Computed values

At the r2SCAN with half a core hole level, the O atom (of those within 4 Å) whose 1s level changes most at an O vacancy (charge 0) in amorphous InGaZnO_x (In/Ga/Zn molar ratio 3/1/1) (remark: such values missed their lab check; a learned potential made the glass; some sites may ionize in a larger cell; some sites aren't minima in HSE06; some sites include a lasting rearrangement of the glass) shows an onset of the O K-edge absorption (where the cross-section reaches 0.25 Mb, with 1 eV broadening, calibrated to ZnO's measured peak, mean over 31 sites) of 531.32 eV, an onset of the O K-edge absorption (where the cross-section reaches 0.25 Mb, with 1 eV broadening, calibrated to ZnO's measured peak, lowest of 31 sites) of 529.60 eV, an onset of the O K-edge absorption (where the cross-section reaches 0.25 Mb, with 1 eV broadening, calibrated to ZnO's measured peak, highest of 31 sites) of 532.36 eV, a scatter (1σ) of the onset of the O K-edge absorption (over 31 sites) of 0.67 eV, an onset of the O K-edge absorption (where the cross-section reaches 0.25 Mb, with 1 eV broadening, calibrated to ZnO's measured peak, mean over the 3 sites where it's bonded to 2 In and 1 Ga) of 531.33 eV and an onset of the O K-edge absorption (where the cross-section reaches 0.25 Mb, with 1 eV broadening, calibrated to ZnO's measured peak, mean over the 3 sites where it's bonded to 2 In, 1 Ga and 1 Zn) of 531.56 eV.
At the r²SCAN level, an In atom (with a share of the trapped electrons; neighbours O at 2.12, 2.16, 2.30 and 2.32 Å; nearest metal Ga at 2.66 Å; 1.63 Å from the defect) at an O vacancy holding one H (charge -1; as H on metal; the missing O was bonded to 1 In, 1 Ga and 2 Zn; nearest metals In at 1.6 Å, Ga at 1.6 Å, Zn at 2.5 Å, Ga at 2.9 Å and Zn at 2.9 Å) in amorphous InGaZnO_x (In/Ga/Zn molar ratio 1/1/2) (remark: such values missed their lab check, which had only other elements; a learned potential made the glass; metals trap two of the electrons, and in HSE06 such forms are almost never as stable as charge +1; the sign means little, as η is near 1) shows a quadrupole coupling C_Q of ¹¹⁵In of 196 MHz and a field-gradient asymmetry η of 0.82.
At the transition-state theory on r2SCAN+rVV10 level, the reaction Si-O + H2 → Si-H + H-O of one molecule with one Si-O bond in vitreous Zn2SiO4 (at one 1.6 Å bond picked for a low transition state, with the attacked Si bonded to 4 O, and the leaving O to 1 Si and 1 Zn at an angle of 109° to the bond) (remark: not checked against measurements; a learned potential made the glass; may be several orders of magnitude too high; the search is unsure in glasses with a metal; reducing the cations instead may be far more favourable; the highest of 2 saddles; includes the molecule's move from another atom, where it may react more easily; rough, as the saddle's unstable mode wasn't resolved; a higher saddle may lie on the way; no tunnelling or back reaction) shows a log10 of the rate constant in s⁻¹ (once the molecule is beside the bond, 25 °C) of -7.6.
At the PBEsol + harmonic transition-state theory on rescaled r2SCAN geometries and vibrations level, F diffusing interstitially in Nb4N3 (I4/mmm) (at rest F takes a site of N and pushes that atom out, in the fastest direction, nearly isotropic, under 1 bar of F2, as if the solution stayed dilute and no compound formed) (remark: not checked against measurements; the lowest interstitial has a host atom off its site, which may take a high barrier to reach; beyond the dilute limit, so only a formal value) shows a log10 of the permeability in atoms/(m s) (100 °C) of -12.3, a log10 of the permeability in atoms/(m s) (400 °C) of 1.4 and a log10 of the permeability in atoms/(m s) (800 °C) of 7.8.
According to HSE06, Cl on the O site in monoclinic ZrO2 (P2_1/c) (on the O site with 3 Zr neighbours at a mean 2.09 Å, net spin 0 μB at charge +1 and 1 μB at charge 0) (remark: such values missed their lab check) has a relaxation energy (charge +1, from the geometry of charge 0) of 0.88 eV, a Huang Rhys factor (charge +1, from the geometry of charge 0) of 18, an effective phonon energy (charge +1, along the +1/0 configuration coordinate) of 41 meV and an effective phonon energy (charge 0, along the +1/0 configuration coordinate) of 37 meV.
At the HSE06 level, Si on Hf's site next to Si on Hf's site in HfO2 (Pca21) (charge -1, spin 1/2, about C1 symmetry, nucleus: Si with 3 O at 1.65 to 1.69 Å, part of the defect and with the most spin) (remark: this charge is never the stable one; the electron may be partly the host's own) shows a net spin on the atom (in its Voronoi cell) of 0.614 electrons, a net s spin on the atom (in its PAW sphere) of 0.162 electrons, a net p spin on the atom (in its PAW sphere) of 0.173 electrons and a net d spin on the atom (in its PAW sphere) of 0.011 electrons.
At the TASK on r2SCAN+rVV10 geometries level, a ferroelectric Pca2_1 ZrO2(111) film sandwiched between Ru(0001) electrodes under short-circuit conditions (10 cation planes thick, hcp Ru strained to fit the film, abrupt single-domain model, polarization counted from cubic fluorite) (remark: the same calculation in HSE06 missed its lab check) shows an electron barrier (interface that the polarization points away from) of 1.96 eV, an electron barrier (interface that the polarization points toward) of 2.23 eV, a hole barrier (interface that the polarization points away from) of 3.13 eV and a hole barrier (interface that the polarization points toward) of 2.86 eV.
According to binary-encounter-Bethe (BEB) theory on G0W0 levels//ωB97X-D3(BJ), gaseous Rh(NH2)3 (name: triamidorhodium) (remark: not checked against measurements) has a total electron-impact ionization cross section at 50 eV of 15.6 Å², a total electron-impact ionization cross section at 70 eV of 16.4 Å², a total electron-impact ionization cross section at 100 eV of 16.0 Å², a total electron-impact ionization cross section at 200 eV of 12.9 Å², a total electron-impact ionization cross section at 500 eV of 7.73 Å² and a total electron-impact ionization cross section at 1000 eV of 4.71 Å².
According to r2SCAN-D4//ωB97X-D3(BJ), the gas-phase silylation Hf(N(CH3)2)3Cp + SiH4 → Hf(N(CH3)2)2(SiH3)Cp + HN(CH3)2 (remark: not checked against measurements) has a reaction enthalpy at 298 K of 73.9 kJ/mol.
At the HSE06 + one-dimensional multiphonon theory level, Os on the Ti site in rutile TiO2 (P4_2/mnm) (net spin 0 μB at charge +4 and 1 μB at charge +3) (remark: an unsure charge correction; depends on the cell's size; the host also self-traps holes; other routes probably dominate; such values missed their lab check badly, and real capture can be far faster) shows a direct multiphonon capture cross-section at 300 K (hole capture at charge +3) of 1.1e-18 cm², a direct multiphonon capture cross-section at 150 K (hole capture at charge +3) of 1.4e-18 cm², a direct multiphonon capture cross-section at 450 K (hole capture at charge +3) of 9.3e-19 cm², a direct multiphonon capture coefficient at 300 K (hole capture at charge +3) of 8.2e-12 cm³/s and an activation energy of the capture cross-section near 300 K (hole capture at charge +3) of -0.01 eV.
According to LAK on r2SCAN geometries, an O atom (bonded to 3 Ga at 1.85 to 2.03 Å) in amorphous-phase Ga2O3 (defect-free, quenched sample 7) (remark: such values missed their lab check; a learned potential made the glass) has a quadrupole coupling C_Q of ¹⁷O of 5.67 MHz.
According to r²SCAN, an O atom (bonded to 1 In and 2 Ga; 2.01 Å from the defect) at an O vacancy holding two H (charge 0; as two H on metals; the missing O was bonded to 3 Ga; nearest metals Ga at 1.6 Å, Ga at 2.1 Å, Ga at 2.4 Å, In at 3.3 Å and Ga at 3.4 Å) in amorphous In-Ga oxide (In:Ga = 1:1) (remark: such values missed their lab check; a learned potential made the glass; includes a lasting rearrangement of the glass) has a quadrupole coupling C_Q of ¹⁷O of 5.76 MHz and a field-gradient asymmetry η of 0.18.
According to RPBE ΔSCF on r2SCAN+rVV10 geometries, a C atom (bonded to 3 H and N; one of 4 alike) of intact adsorbed Zr(NEtMe)4 on clean Cu(111) (coverage 0.67 per nm²) (remark: not checked against measurements) has a core-level C 1s binding-energy shift (relative to C bonded to 3 H and N in gaseous Zr(NEtMe)4, a mean over 4 such atoms, after adding the adsorbate-free surface's work function) of -0.78 eV.
According to r²SCAN, an H on metal at an O vacancy holding two H (charge +2) in amorphous InGaZnO_x (In/Ga/Zn molar ratio 2/1/2) (remark: such values missed their lab check, which had only other elements; a learned potential made the glass; some sites aren't minima in HSE06; some sites include a lasting rearrangement of the glass) has a size of the quadrupole coupling C_Q of ²H (mean over 7 sites) of 0.055 MHz, a size of the quadrupole coupling C_Q of ²H (lowest of 7 sites) of 0.029 MHz, a size of the quadrupole coupling C_Q of ²H (highest of 7 sites) of 0.075 MHz and a scatter (1σ) of the size of the quadrupole coupling C_Q of ²H (over 7 sites) of 0.017 MHz.
According to RPBE on rescaled r2SCAN geometries, cleavage through a sheet of Co on Rh sites in the (111) plane of Rh (Fm-3m) (4.0 Co per nm² or 1 per 4 primitive cells of the plane, neutral cell, cut between atomic planes 2.19 Å apart) (remark: the same calculation in r2SCAN missed its lab check) has a change in the relaxed work of separation per Co atom (its segregation energy from the crystal to the new surface, negative if it embrittles) of 0.01 eV and a relative change in the relaxed work of separation (from the pure crystal's) of 0.2 %.
At the rev-vdW-DF2 level, an ordered monolayer of the alkyne C12H5F17 (R-C≡CH → RCC* + ½ H2, R = 1H,1H,2H,2H-perfluorodecyl) on clean Pt(111) (3.75 molecules per nm², 1 per cell) shows a number of gauche bonds in the tails of 0 per cell, a mean number of bonds to the surface of 4 per molecule and a mean bond length from the molecule's C to the surface's Pt of 2.08 Å.
According to r²SCAN, Cl interstitial in low-density amorphous InGaZnO4 (4.75 g/cm³) (charge -1, as a chloride ion, with Cl bonded to Zn at 2.25 Å) (remark: a learned potential made the glass) has a highest harmonic wavenumber of the defect's atoms, with the host held of 262 cm-1 and a Bader charge of that Cl of -0.67 e.
At the transition-state theory on RPBE with r2SCAN+rVV10's prefactor level, a single Mg adatom at a B step (with a triangular microfacet) of Ag(111) (remark: the same calculation in r2SCAN+rVV10 missed its lab check on barriers; the prefactor is assumed, and may be tenfold off; only a scale, as the barrier is under 3 kT) shows a rate per path of descending the step by exchange (25 °C) of 1.6e+11 s⁻¹, a rate per path of descending the step by exchange (100 °C) of 2.7e+11 s⁻¹, a rate per path of descending the step by exchange (250 °C) of 4.8e+11 s⁻¹ and a rate per path of descending the step by exchange (400 °C) of 6.7e+11 s⁻¹.
According to r²SCAN, the complex formed by P on the Si site and B on the Si site in α-quartz SiO2 (P3_221) (net spin 1 μB at charge -1 and 0 μB at charge -2, in a metastable form at charge -2) (remark: one charge is never the lowest (negative U); the pair isn't bound at some charges; such energies were too low in their lab check) has a vertical photoionization energy (electron release from charge -2) of 3.20 eV and a vertical emission energy if radiative (hole capture at charge -2) of 3.40 eV.
At the LAK ΔSCF on r2SCAN geometries level, an O atom (neighbours Ga at 1.88 Å (which has 4 O), Ga at 1.88 Å (4 O), Ga at 1.94 Å (4 O); 2.22 Å from the defect) at an O vacancy (charge +2; the missing O was bonded to 2 In and 2 Ga; nearest metals Ga at 1.7 Å, Ga at 2.2 Å, In at 2.5 Å, In at 2.9 Å and Ga at 3.1 Å) in amorphous indium-gallium oxide (1:5 In:Ga) (remark: not checked against measurements; a learned potential made the glass; includes a lasting rearrangement of the glass; without the cell's charged background, about 0.2 eV higher per unit of positive charge) shows a core-level O 1s binding-energy shift (relative to its element's mean in the defect-free film) of 1.13 eV.
According to r2SCAN with semicore states, a Zn atom (bonded to 4 O at 1.92 to 2.01 Å) in amorphous indium-zinc oxide (1:3 In:Zn) (defect-free, quenched sample 7) (remark: such values missed their lab check; a learned potential made the glass) has a quadrupole coupling C_Q of ⁶⁷Zn of 14.8 MHz.
At the HSE06 on r2SCAN geometries level, a Ga atom (bonded to 4 O; to 5 O without the defect; 3.00 Å from the defect) at interstitial H (charge -1; as H on metal; nearest metals In at 1.9 Å, In at 2.0 Å, Ga at 3.0 Å, Ga at 3.2 Å and In at 3.4 Å) in amorphous InGaZnO_x (In/Ga/Zn molar ratio 2/3/1) (remark: such values missed their lab check; a learned potential made the glass; the structure isn't a minimum in HSE06; usually not the lowest form at this charge) shows a quadrupole coupling C_Q of ⁷¹Ga of -14.0 MHz.
According to r2SCAN+rVV10, the reaction Si-N + CH3OH → Si-OCH3 + H-N of one molecule with one Si-N bond in amorphous SiOCN with 11 at.% H (Si40O40N18C10H14 model) (at one 1.74 Å bond picked as typical, with the attacked Si bonded to 2 O and 2 N, and the leaving N to 3 Si at angles of 107° and 124° to the bond, with the molecule beside it, before it reacts) (remark: the glass is a bond-switching model) has a Bader charge of the attacked Si of 3.17 e, a Bader charge of the leaving N of -2.32 e, a Bader charge of the molecule's O of -1.19 e and a Bader charge of the transferred H of 0.63 e.
At the harmonic transition-state theory on r2SCAN+rVV10//rev-vdW-DF2 level, the reaction Ni(iPr-dad)2* → Ni(CH3CH(CH3)NCHCHNC(CH3)CH3)(iPr-dad)* + H* on Ni/Si-terminated NiSi(111) precovered with 3.9 I per nm² (1.54 nm² cell, iPr-dad: 1,4-diisopropyl-1,4-diazabutadiene) (remark: the same calculation in rev-vdW-DF2 missed its lab check on clean surfaces' barriers; may be too fast, as any rise to the separated fragments isn't counted) shows a log10 of the forward rate constant in s⁻¹ (200 °C) of 8.4, a log10 of the forward rate constant in s⁻¹ (300 °C) of 8.9 and a log10 of the forward rate constant in s⁻¹ (400 °C) of 9.2.
According to HSE06+D3(BJ), a vacancy on a Se site near the interface of amorphous Al2O3 on monolayer WSe2 (1.6 Å into the monolayer WSe2 from interface 1, at a site bonded to 3 W) (remark: one site in one model) has a net spin moment (charge state 0) of 0.00 μB and a shortest distance across the vacancy, W-W (charge state 0) of 3.08 Å.
At the r²SCAN level, amorphous Ga_1Sn_2Zn_4O_x (remark: a learned potential made the glass; not checked against measurements) shows a share of Zn atoms with coordination number 3 of 1 %, a share of Zn atoms with coordination number 4 of 71 %, a share of Zn atoms with coordination number 5 of 27 % and a share of Zn atoms with coordination number 6 of 1 %.
At the ωB97X-D3(BJ) level, the activated complex through which SnH3Cl and SiH4 exchange ligands in the gas phase to form SnH4 and SiH3Cl (singlet path) shows a magnitude of the imaginary frequency of 338 cm-1, a Sn-Si distance (additional bond between the two reactants) of 3.12 Å, a Sn-Si Mayer bond order (additional bond between the two reactants) of 0.19 and a total Hirshfeld charge on the first reactant's atoms of 0.01 e.
At the rev-vdW-DF2 level, α-H elimination from adsorbed CpRu(CO)2(C2H5) to CpRu(CO)2(CHCH3)* + H* on Ru(0001) precovered with 7.5 CO/nm² (1.59 nm² cell) (remark: this method missed its lab check on clean surfaces' barriers) shows an activation barrier from the adsorbed reactant of 0.30 eV, an energy of the transition state relative to the gas-phase reactant of -2.20 eV and an energy of the transition state less that on the clean surface, both relative to the gas of 0.33 eV.
At the harmonic transition-state theory on optB88-vdW//rev-vdW-DF2 level, the reaction HF* → F* + H* on Si-terminated tetragonal WSi2(112) precovered with 16.9 F per nm² (1.24 nm² cell) (remark: the same calculation in rev-vdW-DF2 missed its lab check on clean surfaces' barriers; the surface itself rearranges; the layer has a lower arrangement that the search missed; may include a further rebuilding of the surface) shows a log10 of the forward rate constant in s⁻¹ (200 °C) of 1.7, a log10 of the forward rate constant in s⁻¹ (300 °C) of 3.3 and a log10 of the forward rate constant in s⁻¹ (400 °C) of 4.4.
At the r2SCAN + T-matrix and Boltzmann transport level, F on C's site in 3C-SiC (F-43m) (charge +2, 1 unpaired electron, no free-carrier scattering, 1e20 defects/cm³) (remark: this method missed its lab check on dopants that give free carriers; the defect's scattering is probably a little low; leaves out scattering by the defect's spin or reorientation; rough, as an atom is too loosely held to be harmonic) shows a mean phonon-defect scattering rate from the force-constant change alone (2 THz) of 7.8 ns⁻¹, a mean phonon-defect scattering rate from the force-constant change alone (3 THz) of 780 ns⁻¹, a mean phonon-defect scattering rate from the force-constant change alone (4 THz) of 67 ns⁻¹, a mean phonon-defect scattering rate from the force-constant change alone (6 THz) of 73 ns⁻¹, a mean phonon-defect scattering rate from the force-constant change alone (8 THz) of 160 ns⁻¹ and a mean phonon-defect scattering rate from the force-constant change alone (12 THz) of 86 ns⁻¹.
At the rev-vdW-DF2 level, an ordered monolayer of the sulfonic acid C6H6O3S (R-SO3H → RSO3* + ½ H2, R = phenyl) on clean Au(111) (4.58 molecules per nm², 2 per cell) (remark: this kind of calculation missed its lab check; such tilts were far too large; without the herringbone reconstruction) shows a mean tilt of the tails from the surface normal of 1.5 degrees.
According to ωB97M-V/C-PCM//B3LYP-D4, H3PO4-assisted hydrolysis of the Si–N bond in the silicon nitride cluster model Si(OH)3-NHSi(NH2)3 in aqueous solution (3 further explicit waters, etchant at 1 mol/L, associative path) (remark: this method missed its lab check) has a Gibbs energy of the reactant complex relative to the separated reactants (25 °C) of -18.3 kJ/mol, a Gibbs energy of the first transition state relative to the separated reactants (Si-O forms, 25 °C) of 27.1 kJ/mol, a Gibbs energy of the first intermediate relative to the separated reactants (adduct, 25 °C) of 23.8 kJ/mol, a Gibbs energy of the second intermediate relative to the separated reactants (adduct, 25 °C) of 50.4 kJ/mol, a Gibbs energy of the third transition state relative to the separated reactants (H transfer, 25 °C) of 44.1 kJ/mol and a Gibbs energy of the third intermediate relative to the separated reactants (adduct, 25 °C) of 29.3 kJ/mol.